Calculated properties

a Ba₃Ag₂Zn₄(110) slab (#12) (8.6 Å thick film) was studied in BEEF-vdW, where its density of states within about 0.2 eV of the Fermi energy equals 0.692 states/eV per atom.

Within HSE06, a neutral Ni vacancy in CaMgNiGe2 (I-4m2) (25-atom cell, from the pure elements) (remark: doubtful: it includes the strain energy of another functional's geometry) is found to have a formation energy of 0.97 eV.

Within OFR2, Te_S in Ta₁₄AuS₂ (#148) (substituted fraction x = 1/4) is found to have a density of states within about 0.4 eV of the Fermi energy of 0.674 states/eV per atom.

Within HISS, a Ca₃MnGa₃Ge₂(101̄0) slab (#189) (12.0 Å thick film) is found to have a net magnetization of 0.48 μB per atom.

Within PBEsol, Cd₈Hg₂TeS₃Se₆ (#6) is found to have a mean atomic volume of 27.9 Å^3/atom.

Within rVV10, a two-dimensional crystal of ZrV₂SnSe₈ (#5) (1-layer-thick film) is found to have a cleavage energy Ecl of 0.43 J/m².

Within rMS-RPBEl, As_Si (next to 2 C) in Si₄C (#141) (substituted fraction x = 1/40) is found to have a density of states within about 0.4 eV of the Fermi energy of 0.137 states/eV per atom.

Within PBEsol, Cu_Pd in CsPdCl₃ (#72) (substituted fraction x = 1/8) is found to have a total spin moment ms of the cell of 1 μB and a largest local magnetic moment (spin contribution) of 0.481 μB.

Pb_Si in Co₂FeSi (#225) (substituted fraction x = 1/8) was studied in HSE06, where its density of states within about 0.4 eV of the Fermi energy equals 0.115 states/eV per atom, its degree of spin polarisation around EF equals 98.00 %, its total spin moment ms of the cell equals 48 μB and its largest local magnetic moment (spin contribution) equals 3.333 μB.

Within optB88-vdW, Pt substituting for Ni in RhNiSi2 (P4mm) (1 in 8) is found to have a density of states within about 0.4 eV of the Fermi energy of 0.367 states/eV per atom.

Within PBEsol, Mn_Ta in TaP (tantalum phosphide) (#109) (10% Mn substitution) (remark: doubtful: the moment doesn't fit the electron count, so bands are partly filled on this k-mesh) is found to have a total spin moment ms of the cell of 1.371 μB and a largest local magnetic moment (spin contribution) of 1.508 μB.

a Mn₂FeCo(112̄0) slab (#160) (3.6 Å thick film) was studied in PBEsol (remark: doubtful), where its surface energy equals 3.05 J/m².

Within PBEsol, NaLiMnI₃Br (#1) is found to have a νH of 0.374, a longitudinal sound velocity vl (polycrystalline) of 1.595 km s⁻¹, a speed of sound (shear waves, polycrystal) of 0.715 km s⁻¹ and a Debye temperature (elastic) of 71.79 K.

A two-dimensional crystal of Pd₅SnTe₂ was studied in r²SCAN+D3(BJ), where its work function equals 4.45 eV.

Within PET-OMat-S (machine-learned potential), a HgBiAs(112̄0) slab (#156) (8.2 Å thick film) is found to have a surface energy of 0.21 J/m².

Within SOGGA11, a neutral Ir vacancy (site 1 of 4) in ScTi2Ir9 (P4/mmm) (48-atom cell, from the pure elements) (remark: doubtful: it includes the strain energy of another functional's geometry) is found to have a formation energy of 2.02 eV.

Ti2Ta2Pt4Al5Cu3 (Fmm2) was studied in EAM (force field) (remark: doubtful: it relaxed to a cell whose proportions differ from the given one's by over 8%), where its mean atomic volume equals 15.2 Å^3/atom.

an In₄AlN₅(100) slab (#119) (6.9 Å thick film) was studied in SCAN (remark: doubtful: it includes the strain energy of another functional's geometry), where its surface energy equals 1.65 J/m².

an InGa₄NAs₄(010) slab (#8) (5.9 Å thick film) was studied in PBEsol, where its CBM depth below vacuum equals 4.58 eV.

a HgBi₂(0001) slab (#164) (10.7 Å thick film) was studied in PBEsol, where its work function equals 4.12 eV.

A two-dimensional crystal of CrAlSe₃ (#11) (1-layer-thick film) was studied in revTPSS, where its ionization potential (IP) equals 5.70 eV.

Within HISS, a neutral Ca-on-Sr antisite in SrCaZn2As3 (P-1) (28-atom cell) is found to have a calculated largest gap near EF of 1.112 eV and a calculated E_LUMO − E_HOMO of 1.112 eV.

La_Sc (q = 0) (next to 12 Al, 3 La and 1 Sc) in LaSc₃Al₈ (#156) (36-atom supercell) was studied in r²SCAN+D3(BJ)-ATM, where its density of states within about 0.4 eV of the Fermi energy equals 0.519 states/eV per atom.

a Ba₄PBiO(100) slab (#107) (7.7 Å thick film) was studied in r2SCAN, where its average nearest-neighbour interatomic distance equals 2.864 Å, its film thickness (nucleus to nucleus) equals 5.864 Å and its shortest interatomic distance equals 2.528 Å.